crystal & symmetry & system & functional & remark & result \\
\hline
zincblende AlP & - & +1.5% shear deformation between [001] and [110] & GGA-PBEsol & - & strain energy 0.850 meV per atom; τ 0.888 GPa \\
vacancy-ordered double perovskite Cs$_{2}$TeI$_{6}$ & - & +0.8% biaxial strain parallel to (001) & SevenNet-l3i5 (machine-learned potential) & - & strain energy 0.192 meV per atom; half-trace of the in-plane stress tensor (compression negative) 0.077 GPa \\
ScAlN$_{2}$ & P$\bar{4}$m2 & -1% biaxial strain parallel to (001) & DFT-LDA & - & strain energy 1.467 meV per atom; half-trace of the in-plane stress tensor (compression negative) -2.003 GPa \\
Al$_{3}$PAs$_{2}$ & P3m1 & +1% biaxial strain parallel to (10$\bar{1}$0) & PET-OMat-S+D3(BJ) (machine-learned potential) & - & strain energy 2.062 meV per atom; half-trace of the in-plane stress tensor (compression negative) 1.496 GPa \\
Zn$_{2}$SeTe & P$\bar{4}$m2 & +3% [001] uniaxial strain & Stillinger-Weber (force field) & - & strain energy 4.516 meV per atom; uniaxial stress σ (positive in tension) 1.900 GPa \\
B1 MgS & - & +2% biaxial strain parallel to (001) & PET-OMat-S (machine-learned potential) & - & strain energy 6.228 meV per atom; half-trace of the in-plane stress tensor (compression negative) 2.691 GPa \\
cubic SrF2 & Fm-3m & -0.8% biaxial strain in the (001) plane & DFT-LDA & - & strain energy 0.940 meV per atom; half-trace of the in-plane stress tensor (compression negative) -1.220 GPa \\
NiAs-type PtSn & - & -3.6% biaxial strain parallel to (0001) & CHGNet 0.3.0 (machine-learned potential) & doubtful: it relaxed to a cell whose proportions differ from the given one's by over 8% & strain energy 15.78 meV per atom; half-trace of the in-plane stress tensor (compression negative) -3.172 GPa \\
rock-salt SrSe & Fm-3m & -3% biaxial strain in the (001) plane & optB88-vdW & - & strain energy 22.15 meV per atom; half-trace of the in-plane stress tensor (compression negative) -4.161 GPa \\
B3 BeSe & - & -0.75% [111] uniaxial strain & GFN1-xTB (tight binding) & - & strain energy 0.589 meV per atom; uniaxial stress σ (positive in tension) -1.504 GPa \\
L10 TiAl & - & +1.5% biaxial strain parallel to (001) & EAM (force field) & - & strain energy 3.983 meV per atom; half-trace of the in-plane stress tensor (compression negative) 2.449 GPa \\
CsAu & Pm$\bar{3}$m & +0.8% biaxial strain parallel to (110) & AM05 & - & strain energy 0.473 meV per atom; half-trace of the in-plane stress tensor (compression negative) 0.218 GPa \\
B2 RuAl & - & +1.6% [110] uniaxial strain & SevenNet-l3i5 (machine-learned potential) & - & strain energy 1.650 meV per atom; uniaxial stress σ (positive in tension) 2.430 GPa \\
cubic CdS & F$\bar{4}$3m & +3% biaxial strain parallel to (001) & GGA-PBEsol & - & strain energy 5.946 meV per atom; half-trace of the in-plane stress tensor (compression negative) 1.320 GPa \\
Al$_{2}$BAs$_{3}$ & I$\bar{4}$m2 & -0.5% biaxial strain parallel to (110) & PBEsol+D3(BJ) & - & strain energy 0.415 meV per atom; half-trace of the in-plane stress tensor (compression negative) -0.697 GPa \\
D022 VAl3 & I4/mmm & +3% biaxial strain in the (001) plane, other dimensions held & MACE-MPA-0 (machine-learned potential) & - & strain energy 21.93 meV per atom; half-trace of the in-plane stress tensor (compression negative) 7.549 GPa \\
HfSiC$_{2}$ & P$\bar{4}$m2 & -3% uniaxial deformation along [100], cell otherwise fixed & GGA-PBE & - & strain energy 13.14 meV per atom; uniaxial stress σ (positive in tension) -10.20 GPa \\
fluorite-type AuGa$_{2}$ & - & +2.4% uniaxial deformation along [001], cell otherwise fixed & CHGNet 0.3.0 (machine-learned potential) & - & strain energy 2.253 meV per atom; uniaxial stress σ (positive in tension) 1.399 GPa \\
2H-ZnS & - & -3% biaxial strain parallel to (11$\bar{2}$0), zero out-of-plane strain & PET-OMat-S+D3(BJ) (machine-learned potential) & - & strain energy 20.76 meV per atom; half-trace of the in-plane stress tensor (compression negative) -6.049 GPa \\
BaCO3 & R3m & +4.5% uniaxial strain along [0001], other dimensions held & GGA-PBEsol & - & strain energy 3.095 meV per atom; uniaxial stress σ (positive in tension) 1.744 GPa \\
MgZnSe$_{2}$ & R$\bar{3}$m & +2.25% shear deformation between [11$\bar{2}$0] and [0001] & r²SCAN & - & strain energy 0.994 meV per atom; τ 0.708 GPa \\
delafossite ScCuO$_{2}$ & R$\bar{3}$m & +3% biaxial strain parallel to (10$\bar{1}$0), zero out-of-plane strain & PET-MAD-S 1.6 (machine-learned potential) & - & strain energy 26.53 meV per atom; half-trace of the in-plane stress tensor (compression negative) 10.19 GPa \\
SrGaSnH & P3m1 & +3% [0001] uniaxial strain & r²SCAN & - & strain energy 3.072 meV per atom; uniaxial stress σ (positive in tension) 1.549 GPa \\
2H-SiC & - & +1.5% biaxial strain parallel to (10$\bar{1}$0) & PET-OMAD-S (machine-learned potential) & - & strain energy 7.478 meV per atom; half-trace of the in-plane stress tensor (compression negative) 7.558 GPa \\
GaAlN$_{2}$ & P4/mmm & -2.4% biaxial strain parallel to (001) & PBE+D3 & - & strain energy 14.82 meV per atom; half-trace of the in-plane stress tensor (compression negative) -11.56 GPa \\
zinc-blende GaAs & F-43m & +2.4% uniaxial strain along [110] & rSCAN & - & strain energy 4.795 meV per atom; uniaxial stress σ (positive in tension) 2.760 GPa \\
Al$_{2}$PSb & P$\bar{4}$m2 & +2.4% [110] uniaxial strain & DFT-LDA & - & strain energy 3.219 meV per atom; uniaxial stress σ (positive in tension) 1.846 GPa \\
wurtzite BP & P6$_{3}$mc & -3.6% biaxial strain parallel to (11$\bar{2}$0) & rSCAN & - & strain energy 47.59 meV per atom; half-trace of the in-plane stress tensor (compression negative) -19.27 GPa \\
zinc-blende AlAs & F-43m & +0.75% biaxial strain in the (110) plane & GFN1-xTB (tight binding) & - & strain energy 0.890 meV per atom; half-trace of the in-plane stress tensor (compression negative) 0.888 GPa \\
zincblende CdTe & - & +1.5% biaxial strain parallel to (001) & Stillinger-Weber (force field) & - & strain energy 2.197 meV per atom; half-trace of the in-plane stress tensor (compression negative) 0.672 GPa \\
hcp Ag & - & +1% [1$\bar{1}$00] uniaxial strain & CHGNet 0.3.0 (machine-learned potential) & - & strain energy 0.264 meV per atom; uniaxial stress σ (positive in tension) 0.493 GPa \\
LaB$_{6}$ & Pm$\bar{3}$m & +1% [001] uniaxial strain & SevenNet-0 (machine-learned potential) & - & strain energy 0.898 meV per atom; uniaxial stress σ (positive in tension) 2.808 GPa \\